First-principles data

r2SCAN+rVV10 gives a free-standing (110) slab of zinc blende (F-43m) GaN, 10 cation layers thick (planes indexed in a 4.5 × 4.5 × 4.5 Å lattice, (2×2) surface mesh, loading of 3 HF/57 Å² on each face) (remark: not checked against measurements) a diagonal component of the surface stress tensor along the 6.37 Å cell edge (tension positive) of -0.86 N/m, a surface stress τ transverse to the 6.37 Å unit-cell edge (τ > 0 tensile) of -0.29 N/m and a shear surface stress along the 6.37 Å cell edge (absolute value) of 0.01 N/m.